DFT results

formula & space group & system & method & remark & surface energy [J/m2] \\
\hline
(101)-oriented MoTa₄ surface & I4/mmm, no. 139 & slab thickness = 9.5 Å & EAM (force field) & - & 2.51 \\
(001)-oriented NbTa₄C₄ surface & I4/m, no. 87 & slab thickness = 6.7 Å & DFT (r2SCAN) & - & 1.90 \\
(112̄0)-oriented MnYC₂ surface & P6₃/mmc, no. 194 & slab thickness = 5.0 Å & DFT (r2SCAN) & doubtful: it includes the strain energy of another functional's geometry & 1.92 \\
Y4SeS2 & R-3m & (11-20) surface, 9.6 Å film & hybrid DFT (HSE06) & doubtful: it includes the strain energy of another functional's geometry & 1.07 \\
(110)-oriented Nb₂LaO₆ surface & C2/m, no. 12 & slab thickness = 3.7 Å & hybrid DFT (HSE06) & doubtful: it includes the strain energy of another functional's geometry & 0.76 \\
(0001)-oriented AgAu surface & P3̄m1, no. 164 & slab thickness = 9.5 Å & hybrid DFT (HSE06) & doubtful: it includes the strain energy of another functional's geometry & 0.63 \\
(0001)-oriented In₄Rh₃ surface & R3̄m, no. 166 & slab thickness = 7.2 Å & hybrid DFT (HSE06) & doubtful: it includes the strain energy of another functional's geometry & 1.09 \\
YTi2Co2 & I4/mmm & (100) surface, 12.3 Å film & DFT (LDA) & doubtful: it includes the strain energy of another functional's geometry & 2.24 \\
GdCoSi3 & I4mm & (100) surface, 6.0 Å film & hybrid DFT (HSE06) & doubtful: it includes the strain energy of another functional's geometry & 1.37 \\
(100)-oriented IrBa₂O₃ surface & Immm, no. 71 & slab thickness = 7.7 Å & r2SCAN+rVV10 & - & 1.39 \\
dihafnium nitride (Hf₂N) & Pnnm, no. 58 & (001)-oriented surface, slab thickness = 9.6 Å & DFT (r2SCAN) & - & 2.54 \\
(101̄0)-oriented Rh₄TiMg₃ surface & R3̄m, no. 166 & slab thickness = 3.8 Å & DFT (LDA) & doubtful: it includes the strain energy of another functional's geometry & 2.33 \\
(112̄0)-oriented ordered Cd₀.₂Zn₀.₈Se₀.₄Te₀.₆ surface & R3m, no. 160 & slab thickness = 6.3 Å & DFT (r2SCAN) & - & 0.29 \\
(100)-oriented In₂AgAsSe₂ surface & I4̄m2, no. 119 & slab thickness = 6.4 Å & WC & doubtful: it includes the strain energy of another functional's geometry & 0.47 \\
(112̄0)-oriented FeTaB₄ surface & P6/mmm, no. 191 & slab thickness = 7.7 Å & r2SCAN+rVV10 & doubtful: it includes the strain energy of another functional's geometry & 2.77 \\
(010)-oriented InCsBr₃ surface & P1̄, no. 2 & slab thickness = 15.0 Å & DFT (r2SCAN) & - & 0.12 \\
(010)-oriented FeSeS surface & P2₁/c, no. 14 & slab thickness = 8.3 Å & DFT (PBEsol) & - & 1.36 \\
(010)-oriented Cu₄NiCo surface & Cm, no. 8 & slab thickness = 4.9 Å & EAM (force field) & - & 1.83 \\
(110)-oriented AlAg₂Y surface & Fm3̄m, no. 225 & slab thickness = 7.1 Å & DFT (PBEsol) & - & 1.22 \\
(110)-oriented chalcopyrite CuBSe₂ surface & I4̄2d, no. 122 & slab thickness = 9.3 Å & HISS & doubtful: it includes the strain energy of another functional's geometry & 0.32 \\
(100)-oriented Pt₈Fe surface & I4/mmm, no. 139 & slab thickness = 8.3 Å & DFT (PBEsol) & - & 2.47 \\
(001)-oriented ordered LaP₀.₂Sb₀.₈ surface & I4/mmm, no. 139 & slab thickness = 15.9 Å & DFT (r2SCAN) & - & 0.54 \\
SrScCuTe3 & P21/m & (010) surface, 4.2 Å film & DFT (r2SCAN) & - & 0.38 \\
(110)-oriented Ni₈Fe₃ surface & C2/m, no. 12 & slab thickness = 9.5 Å & DFT (r2SCAN) & - & 2.77 \\
CsAuClF2 & C2/m & (100) surface, 9.4 Å film & WC & doubtful: it includes the strain energy of another functional's geometry & 0.26 \\
(100)-oriented Ti₂HfN surface & Cmmm, no. 65 & slab thickness = 6.8 Å & MACE-MPA-0 (machine-learned potential) & - & 1.64 \\
(001)-oriented Ni₂Co₅ surface & C2/m, no. 12 & slab thickness = 16.2 Å & hybrid DFT (HSE06) & doubtful: it includes the strain energy of another functional's geometry & 1.23 \\
Sr5Zn2 & C2/c & (001) surface, 8.1 Å film & DFT (PBEsol) & - & 0.48 \\
(010)-oriented CoLaC₂ surface & Cc, no. 9 & slab thickness = 13.5 Å & DFT (PBEsol) & - & 1.41 \\
(010)-oriented BiTl₅Se₄ surface & C2/m, no. 12 & slab thickness = 4.3 Å & DFT (r2SCAN) & doubtful: it includes the strain energy of another functional's geometry & 0.18 \\
(010)-oriented Bi₂La₄AsN₂ surface & C2/m, no. 12 & slab thickness = 6.2 Å & DFT (r2SCAN) & - & 0.77 \\
(100)-oriented GaRh₂CaSi surface & P4/nmm, no. 129 & slab thickness = 8.2 Å & HISS & doubtful: it includes the strain energy of another functional's geometry & 1.44 \\